Q: What does rev-vdW-DF2 give for the reaction Ru(dmpd)2* + O* → Ru(CH3C(CH2)CHC(CH2)CH2)(dmpd)* + OH* on Ru(10-15) precovered with 5.9 O per nm² (1.69 nm² cell, dmpd: 2,4-dimethylpentadienyl) (remark: this method missed its lab check on clean surfaces' barriers; the layer rearranges into a higher form than its reference, and a lower one may exist; the search may have missed a lower arrangement of the layer)?
A: The activation barrier with respect to the separately adsorbed reactants is 1.36 eV.

Q: What does r2SCAN+rVV10//rev-vdW-DF2 give for the reaction Ru(acac)2* + H* → Ru(acac)* + Hacac* on Al/Ru-terminated RuAl(110) (Hacac: acetylacetone (enol), acac: acetylacetonate) (remark: the same calculation in rev-vdW-DF2 missed its lab check; the saddle is only one stage's, and another may be higher; DFT didn't follow the whole path; the slab's lower magnetic state isn't used)?
A: The activation barrier with respect to the separately adsorbed reactants is 2.47 eV.

Task: estimate the r2SCAN+rVV10//rev-vdW-DF2 result for the reaction (CH3)2NNH2* + O* → CH3N(CH2)NH2* + OH* on Mo(110) precovered with 10.7 O per nm² (1.12 nm² cell) (remark: the same calculation in rev-vdW-DF2 missed its lab check on clean surfaces' barriers; the layer rearranges into a higher form than its reference, and a lower one may exist; the layer has a lower arrangement that the search missed).
Answer: activation barrier with respect to the separately adsorbed reactants 2.02 eV

Task: estimate the r2SCAN+rVV10//rev-vdW-DF2 result for the reaction RhCp(CO)2* + O* → Rh(CO)2* + cyclo[CH(O)CHCHCHCH]* on Rh(211) precovered with 7.9 O per nm² (1.78 nm² cell) (remark: the same calculation in rev-vdW-DF2 missed its lab check on clean surfaces' barriers; the layer rearranges into a higher form than its reference, and a lower one may exist; an adsorbate's ring lies on the surface, and has nearly left its metal; the slab's lower magnetic state isn't used).
Answer: activation barrier with respect to the separately adsorbed reactants 1.51 eV

Task: estimate the rev-vdW-DF2 result for the reaction IrF6* + Si* → IrF5* + SiF* on Si-terminated IrSi(011) (axes b < a < c) precovered with 7.6 Si per nm² (1.57 nm² cell) (remark: this method missed its lab check on clean surfaces' barriers; the surface itself rearranges; an adsorbed state may be short-lived; it may split as it lands; only an estimate, as no saddle converged; the top lies below the separated reactants or products).
Answer: activation barrier with respect to the separately adsorbed reactants -0.22 eV

Task: estimate the optB88-vdW//rev-vdW-DF2 result for the reaction Al(N(CH3)2)2* + ZrCpCl3* → Al(N(CH3)2)2Cl* + ZrCpCl2* on Al-terminated D023-ZrAl3(110) (remark: the same calculation in rev-vdW-DF2 missed its lab check).
Answer: activation barrier with respect to the separately adsorbed reactants 0.31 eV

Task: estimate the RPBE//rev-vdW-DF2 result for the reaction Ir(EtCp)* + O* → Ir(cyclo[C(CH2CH2)CHCHCHCH])* + OH* on Ir(100).
Answer: activation barrier with respect to the separately adsorbed reactants 1.47 eV

Q: What does optB88-vdW//rev-vdW-DF2 give for the reaction Cu(dmap)2* + H* → Cu(dmap)* + Hdmap* on Al/Cu-terminated η2-CuAl(001) (axes b < c < a) (Hdmap: 1-dimethylamino-2-propanol, dmap: 1-dimethylamino-2-propoxide) (remark: the same calculation in rev-vdW-DF2 missed its lab check)?
A: The activation barrier with respect to the separately adsorbed reactants is 2.07 eV.

Q: What does optB88-vdW//rev-vdW-DF2 give for the reaction SiH4* + F* → SiH3* + HF* on Si-terminated HfSi(210) (axes b < c < a) (remark: the same calculation in rev-vdW-DF2 missed its lab check)?
A: The activation barrier with respect to the separately adsorbed reactants is 1.81 eV.

Q: What does rev-vdW-DF2 give for the reaction Si3H8* + Cl* → SiH3SiH2SiH2* + HCl* on Si-terminated tetragonal MoSi2(112) precovered with 8.1 Cl per nm² (1.24 nm² cell) (remark: this method missed its lab check on clean surfaces' barriers; the surface itself rearranges; the layer has a lower arrangement that the search missed; the barrier may be too high, as the path starts above the reactants' lowest state; the layer rearranges into a higher form than its reference, and a lower one may exist; may include a further rebuilding of the surface)?
A: The activation barrier with respect to the separately adsorbed reactants is 2.01 eV.

Q: What does optB88-vdW//rev-vdW-DF2 give for the reaction of adsorbed cyclo[CCH₂CH₂CHCCHCH₂CH] with adsorbed O to adsorbed cyclo[CCHCH₂CHCCHCH₂CH] and OH on Pt(111) (remark: the same calculation in rev-vdW-DF2 missed its lab check)?
A: The activation barrier with respect to the separately adsorbed reactants is 1.44 eV.

Task: estimate the r2SCAN+rVV10//rev-vdW-DF2 result for the reaction CH₃C(CH)(CH₃)NH₂* + O* → CH₃C(C)(CH₃)NH₂* + OH* on the W(110) surface (remark: the same calculation in rev-vdW-DF2 missed its lab check).
Answer: activation barrier with respect to the separately adsorbed reactants 1.40 eV

Q: What does rev-vdW-DF2 give for MoI₂(a) + H(a) → MoI(a) + HI(a) on Mo₅Si₃(110) (Si-terminated) (remark: this method missed its lab check; the path's real top is probably higher; only an estimate, as no saddle converged)?
A: The activation barrier with respect to the separately adsorbed reactants is 2.78 eV.